{"compound": "triclinic ordered MoOI0.5Cl3.5", "space_group": "P1", "system": "at 1 GPa", "method": "HSE06", "electron effective mass [m_e]": 1.40}
{"compound": "monoclinic TiSi2O6", "space_group": "C2", "method": "LDA", "remark": "doubtful", "electron effective mass [m_e]": 6.92}
{"compound": "hexagonal GaAlMg4O7", "space_group": "P6_3/mmc", "method": "PBEsol", "electron effective mass [m_e]": 0.35}
{"compound": "NaClF", "space_group": "I4/mmm", "system": "+0.8% biaxial strain in the (110) plane", "method": "PBEsol", "electron effective mass [m_e]": 0.90}